First-principles data

Task: estimate the HSE06 result for a complex of substitutional nitrogen on the oxygen site and interstitial hydrogen in bixbyite In₂O₃ (Ia3̄) (charge +1, spin 1/2, about C1 symmetry, nucleus: O with 4 In at 2.15 to 2.23 Å, 2.82 Å from the atom with the most spin) (remark: this charge is never the stable one).
Answer: PAW-sphere p spin population of the atom 0.038 electrons

Task: estimate the r²SCAN result for Bi-substituted m-phase HfO₂ (P21/c) with a Bi cation fraction of 12.5% and a compensating O-vacancy fraction of 3.12% (stress-free, Hf₂₈Bi₄O₆₂ SQS supercell, one configuration).
Answer: mean static dielectric constant at fixed strain 20.3, lowest principal static κ at fixed strain 16.7, middle principal static relative permittivity at fixed strain 20.4 and highest principal static relative permittivity at constant strain 23.7